Simulation summary

Within r2SCAN, NbPt5Al (P4/mmm) is found to have a Fermi-level density of states g(EF) in the presence of SOC of 0.22 per eV per atom and a cohesive energy with SOC of 5.85 eV atom⁻¹.
Within r2SCAN, CoIr3 (Cmmm) is found to have a Fermi-level density of states g(EF) in the presence of SOC of 0.97 per eV per atom and a cohesive energy with SOC of 5.94 eV atom⁻¹.
Y2Ag2Sn3 (Cmcm) was studied in r2SCAN, where its Fermi-level density of states g(EF) in the presence of SOC equals 0.27 per eV per atom.
Hf2Zr3 (C2/c) was studied in r2SCAN, where its Fermi-level density of states g(EF) in the presence of SOC equals 0.71 per eV per atom and its cohesive energy with SOC equals 5.75 eV atom⁻¹.